Simulation summary

We ran r2SCAN on Ni3AuInBi (P-6m2) and found that its density of states within about 0.2 eV of the Fermi level is 0.539 states/eV per atom.
When Ba2Pd2Ag (C2/c, monoclinic) is calculated with MACE-MPA-0 (machine-learned potential), the bulk modulus is 41 GPa.
We ran PBEsol on Ce2PdIn8 (P4/mmm, tetragonal) (+3% [100] uniaxial strain) and found that its net magnetic moment is 0.1 μB/atom.
When Si3Ge7 (I-4m2, tetragonal) (+1.6% [100] uniaxial strain) is calculated with HSE06, the calculated band gap is 0.8 eV.
When Lu2O (P-3m1, trigonal) is calculated with r2SCAN, the bulk modulus is 99 GPa.
When Tl3TeO3F3 (R3, rhombohedral) is calculated with LDA, the hole mass (harmonic mean over directions) is 1.880 m_e.
When CaMgMo2N6 (P1, triclinic) (under biaxial strain of +1% in the (010) plane) is calculated with r2SCAN, the lattice constant a is 3.539 Å, the lattice constant b is 5.593 Å, the lattice constant c is 7.477 Å, the density is 3.993 g/cm³, the mean distance to the nearest neighbour is 1.822 Å and the shortest distance from Ca to its first shell of neighbours is 2.393 Å.
We ran GW (G₀W₀@PBE) on a sheet of SnInBiTe4 and found that its calculated band gap is 0.6 eV.
We ran r2SCAN on In2O3 (Cmc21, orthorhombic) (under biaxial strain of +1.5% in the (001) plane) and found that its mean electron effective mass is 0.29 m_e. In experiments on unstrained In2O3 (Ia-3), the electron mass is 0.3 m_e (density-of-states).
When Rh4Fe (R-3m, rhombohedral) (at a pressure of 4 GPa) is calculated with PBEsol, the density of states within about 0.2 eV of the Fermi level is 1.268 states/eV per atom, the spin polarisation near the Fermi level is -3.47 % and the largest spin moment on one atom is 2.504 μB.
When MnCo2In3 (P4/mmm, tetragonal) is calculated with MS1, the density of states within about 0.2 eV of the Fermi level is 0.629 states/eV per atom, the spin polarisation near the Fermi level is -45.34 % and the largest spin moment on one atom is 3.402 μB.
We ran rVV10 on TaMoSi2 (R-3m, rhombohedral) and found that its calculated band gap is 0.0 eV.
When infinite-layer SrCuO2 (P4/mmm) (at 2 GPa) is calculated with PBEsol, the density of states within about 0.2 eV of the Fermi level is 0.176 states/eV per atom and the mean Fermi velocity is 6.794 10⁵ m/s.
We ran evGW0@PBEsol on BaZnAsF (P4/nmm) and found that its calculated smallest direct gap is 1.023 eV.
When Ag3VSSe3 (R3m, rhombohedral) is calculated with HSE06, the formation energy is -0.5 eV/atom.
When SrCa3Au4 (P3m1, trigonal) is calculated with LDA, the density of states within about 0.2 eV of the Fermi level is 0.489 states/eV per atom.